Crystal & Symmetry & Case & Functional & Remark & Result \\
\hline
In$_2$TeS & - & nanosheet & hybrid DFT (HSE06) & - & calculated electronic band gap 2.3 eV \\
SnCdI$_3$Br & #8 & - & rev-vdW-DF2 & - & lattice parameter a 13.88 Å; b 4.302 Å; c-axis lattice parameter 7.559 Å; volumetric mass density 5.185 g/cm3; ⟨d$_{NN}$⟩ 2.968 Å; conventional unit-cell parameter β 101.0 ° \\
AlScY$_2$O$_6$(11$\bar{2}$0) surface & #187 & 3.5 Å thick film & DFT-PBEsol & - & specific surface energy 1.0 J m⁻² \\
Al$_4$GaP$_5$(100) surface & #82 & 8.7 Å thick film & PBEsol+D3(BJ) & - & calculated electronic band gap 0.7 eV \\
Sn$_3$Ge$_2$SiN$_8$ & #6 & neutral antisite tin on the germanium sublattice (SnGe) (site 2 of 2), 28-site supercell, all Δμ = 0 relative to the elemental phases & r2SCAN+rVV10 & doubtful: it includes the strain energy of another functional's geometry & formation energy E$_f$ 1.2 eV \\
Al$_4$PAs$_2$Sb & #25 & silicon at the phosphorus position (SiP), substitution level 1/4 & DFT-PBEsol & - & lattice parameter a 4.059 Å; b 8.148 Å; c-axis lattice parameter 5.772 Å; average bond length at the dopant site (4 nearest neighbors) 2.421 Å; relative change in volume per atom 0.714 % \\
Sn$_2$Ir(111) surface & #225 & 14.7 Å thick film & PBE+rVV10L & - & vacuum work function 4.3 eV \\
Fe$_2$RuIrCe$_4$Si$_4$ & #121 & - & DFT (r2SCAN) & doubtful: it includes the strain energy of another functional's geometry & heat of formation -0.7 eV per atom \\